DFT results

## MgZn2S2Te (space group Imm2)
DFT-LDA results
remark: doubtful: it includes the strain energy of another functional's geometry
ΔH_f: -0.8 eV/atom

## YSc2Hf3C3N3 (space group Cm, #8)
PET-OMAD-S (machine-learned potential) results
ΔH_f: -1.4 eV/atom

## TiRuO4 (space group P2_1/c, #14)
r2SCAN meta-GGA results
ΔH_f: -2.2 eV/atom

## LaRuSn (space group C2/m)
BLYP results
remark: doubtful: it includes the strain energy of another functional's geometry
ΔH_f: -0.5 eV/atom

## Co4Al13 (space group Pnnm, #58)
MACE-MPA-0 (machine-learned potential) results
ΔH_f: -0.4 eV/atom

## SnSi6C (space group Cm, #8)
DFT (PBEsol) results
ΔH_f: 0.2 eV/atom

## Hf4IrAu (space group P4/mmm, #123)
HSE06 hybrid DFT results
remark: doubtful: it includes the strain energy of another functional's geometry
ΔH_f: -0.6 eV/atom

## Ag5Cu2 (space group I4/mmm, #139)
rMS-RPBEl results
remark: doubtful: it includes the strain energy of another functional's geometry
ΔH_f: 0.0 eV/atom

## ScAgTiSe4 (space group Imma)
HSE06 hybrid DFT results
remark: doubtful: it includes the strain energy of another functional's geometry
ΔH_f: -1.3 eV/atom

## NbSn2S6 (space group P-31m, #162), two-dimensional (2D) nanosheet, 1 layer thick
r2SCAN+D3(BJ) results
ΔH_f: -0.7 eV/atom

## Na3H2I (space group Immm, #71)
HSE06 hybrid DFT results
ΔH_f: -0.6 eV/atom

## Mg3Y2Sc (space group P4/mmm, #123)
r2SCAN meta-GGA results
ΔH_f: -0.1 eV/atom

## CsNaCd2Sb2 (space group P-3m1)
MACE-MPA-0 (machine-learned potential) results
ΔH_f: -0.4 eV/atom

## Zr4N4TeSe (space group C2/m)
PET-OMAD-S (machine-learned potential) results
ΔH_f: -1.7 eV/atom

## PbTe2 (space group Pnnm, #58)
DFT (PBEsol) results
ΔH_f: -0.1 eV/atom

## Sr2MgGa2As4 (space group C2/m)
HSE06 hybrid DFT results
remark: doubtful: it includes the strain energy of another functional's geometry
ΔH_f: -0.8 eV/atom